First-principles data

one-shot HSE06 on r2SCAN+rVV10 orbitals and geometries predicts that a free-standing (101) slab of polar orthorhombic (Pca21) ZrO₂ with 8 cation layers ([001] polar axis, chlorine replacing oxygen 2 for 1, 1 O replaced per 37 Å² on each face, face polarity from the unrelaxed cut) (remark: not checked against measurements; the film left that phase as it relaxed, and what it became depends on the search) has a surface excess energy per unit area, averaged over the top and bottom surfaces and referenced to the crystal and free HCl and H₂O at 0 K of 0.449 J m-2, an energy with respect to the bulk monoclinic (P21/c) phase and isolated HCl and H₂O molecules at 0 K of 192.2 meV per cation and a reaction energy ΔE_r of the pristine film with HCl, releasing H₂O, per O replaced by 2 Cl (negative if favourable) of -3.082 eV.
r2SCAN+rVV10 predicts that a free-standing (011) film of 8 cation layers cut from polar orthorhombic (Pca21) HfO2 (polar axis c, with 3 HF taken up on each face per 37 Å² cell) (remark: not checked against measurements; includes the effect of the field from its faces' net charge) has a surface excess energy per unit area relative to the parent crystal and gaseous HF at 0 K, averaged over both sides of -0.651 J m-2 and an energy with respect to the bulk monoclinic (P21/c) phase and isolated HF at 0 K of -143.9 meV per cation.
PBEsol on r2SCAN+rVV10 geometries gives a free-standing (101) slab of polar orthorhombic (Pca21) Hf₀.₅Zr₀.₅O₂ with 8 cation layers (polar axis along [001], Hf and Zr ordered in alternate layers, 1×2 supercell, OH⁻ and H⁺ adsorbed on the positive and negative faces respectively, 1 of each per 74 Å²) (remark: not checked against measurements; includes the effect of the field from its faces' net charge) a surface excess energy per unit area relative to the parent crystal and gaseous H₂O at 0 K, averaged over both sides of 1.470 J m-2, an energy with respect to the bulk monoclinic (P21/c) phase and isolated H₂O at 0 K of 477.2 meV per cation and a reaction energy relative to the bare film per pair of charges added to the surfaces, with uptake of H₂O (negative if favorable) of -3.327 eV.